Calculated properties

## HgFe2Br8 (C2/m)
r2SCAN+U+rVV10 results
average electron effective mass: 8.00 m₀

## Ca5SiO4(AsO4)2 (P212121)
r2SCAN meta-GGA results
average electron effective mass: 0.54 m₀

## Cs3Ag2O4 (Cmcm)
r2SCAN meta-GGA results
average electron effective mass: 23.00 m₀

## ferroelectric RbH2AsO4
r2SCAN meta-GGA results
average electron effective mass: 0.53 m₀

## Li4Cr3Sn2V3O16 (P1)
r2SCAN+U results
average electron effective mass: 39.00 m₀

## Sr3MnFeO7 (I4mm)
r2SCAN+U results
average electron effective mass: 1.10 m₀

## FrCmSe4 (P4/nbm)
r2SCAN+rVV10 results
average electron effective mass: 0.51 m₀

## Li2SrHfF8 (I-4)
r2SCAN meta-GGA results
average electron effective mass: 34.00 m₀